First-principles data

the reaction SiICH3* → SiCH3* + I* on Si-terminated NbSi2(10-12)
functional: harmonic transition-state theory on r2SCAN+rVV10//rev-vdW-DF2
remark: the same calculation in rev-vdW-DF2 missed its lab check on barriers
log10(kf/s⁻¹) at 200 °C: 12.3
log10(kf/s⁻¹) at 300 °C: 12.4
log10(kf/s⁻¹) at 400 °C: 12.4
log10 of the backward rate constant in site⁻¹ s⁻¹ at 300 °C and unit coverages: 3.3

the gas-phase dissociative electron attachment e⁻ + RuOI2 → RuI2⁻ + O
functional: ωB97M-V//ωB97X-D3(BJ)
remark: not checked against measurements; unsure, as CCSD(T) disagrees; a ground state's spin is unsure
reaction threshold energy from thermochemistry at 0 K: 1.03 eV

isolated neutral Be–Ge atom pair, energies in the center-of-mass system, collision at zero impact parameter, lowest state found
functional: scalar-relativistic MP2
remark: not checked against measurements
classical turning point at 1 eV: 1.665 angstrom
classical turning point at 3 eV: 1.526 angstrom
classical turning point at 10 eV: 1.267 angstrom
classical turning point at 30 eV: 0.976 angstrom
classical turning point at 100 eV: 0.699 angstrom
classical turning point at 300 eV: 0.4987 angstrom

gas-phase dissociative ionization e⁻ + RhCp(CO)(NMe3) → RhCp(CO) + NMe3⁺ + 2 e⁻
functional: B2GP-PLYP-D3(BJ)//ωB97X-D3(BJ)
remark: not checked against measurements; a ground state's spin is unsure
reaction threshold energy from thermochemistry at 0 K: 9.29 eV

a-Si3N4 slab terminated by NH2 (4.3 nm⁻²) and NH (4.3 nm⁻²), Mo(CO)6 adsorbed on a full inhibitor layer of benzotriazole (bound by benzotriazole + NH2* → C6H4N3* + NH3; 3.4 per nm²), less one molecule per cell,, 1.16 nm² surface unit cell
functional: transition-state theory on rev-vdW-DF2//r2SCAN+rVV10
remark: not checked against measurements; one patch of a glass that a learned potential made; the slab has a lower form; with estimated vibrations
Ea(molecular desorption, 250 °C) in the Arrhenius rate law: 0.42 eV
log10 of the first-order rate constant for molecular desorption in s⁻¹ at 150 °C: 11.3
log10 of the first-order rate constant for molecular desorption in s⁻¹ at 250 °C: 12.3
log10 of the first-order rate constant for molecular desorption in s⁻¹ at 350 °C: 13.0

free-standing wurtzite (P6_3mc) AlN(10-10) slab with 3 cation layers, zero adsorbate coverage
functional: r2SCAN+rVV10
remark: not checked against measurements; it may have no barrier to the lower form; only metastable; the k-mesh can miss a band edge
Eea relative to the bulk conduction-band edge (mean of both sides): 1.40 eV

near-interfacial V_O defect with one N atom added, a-HfO2 on a-In2O3, 1.0 angstroms inside the HfO2 (amorphous) from interface 1
functional: r2SCAN meta-GGA
remark: one site in one model; a lower structure may be missing; not checked against measurements
energy required to remove the N atom to a free atom, with the Fermi level at the CBM of amorphous In2O3: 2.95 eV

gas-phase dissociation AlH(OMe)2 → AlH(OMe) + OCH3
functional: CCSD(T)//ωB97X-D3(BJ)
remark: not checked against measurements
bond dissociation energy at 0 K: 5.00 eV